Compound & Space group & Case & Functional & Result & measured \\
\hline
β-N$_4$Si$_3$ & No. 176 & neutral Li in an interstitial position, 42-atom host supercell & PBEsol+D3(BJ) & computed largest spacing between adjacent energy levels near the Fermi level 3.961 eV; computed ε(lowest unoccupied) − ε(highest occupied) 0.000 eV & undoped N4Si3 (amorphous): band gap = 5.0 eV (approximate value) \\
ordered Mg$_{0.5}$Zn$_{0.5}$O & No. 123 & (1 1 0) face, film thickness 6.3 Å & HSE06@PBE & CBM depth below vacuum 2.71 eV & - \\